| Crystal | Space group | Functional | Result |
|---|---|---|---|
| orthorhombic MgZrTiO₅ | Cmc2₁, no. 36 | HSE | average distance from Zr to its 6 nearest neighbors 2.088 Å |
| HfZrSn2O8 | Immm | r²SCAN | average distance from Zr to its 6 nearest neighbors 2.098 Å |
| monoclinic HfZr₂SSe₅ | Cm, no. 8 | HSE06+D3 | average distance from Zr to its 6 nearest neighbors 2.661 Å; average distance from Hf to its 6 nearest neighbors 2.639 Å |
| orthorhombic ordered Zr₀.₅Ti₀.₅S₂ | Imma, no. 74 | r²SCAN | average distance from Zr to its 6 nearest neighbors 2.556 Å |
| monoclinic WTiZr₂S₈ | C2/m, no. 12 | r²SCAN | average distance from Zr to its 6 nearest neighbors 2.553 Å |